{"compound": "bcc Fe", "space_group": "Im3̄m", "system": "substitutional Cu (CuFe), site fraction 1/32", "method": "PBE", "DOS near EF (about ±0.4 eV) [states/eV per atom]": 0.956, "spin polarisation near the Fermi level [%]": 18.71, "net spin magnetic moment per cell [μB]": 68.7, "maximum spin magnetic moment on a single atom [μB]": 2.247}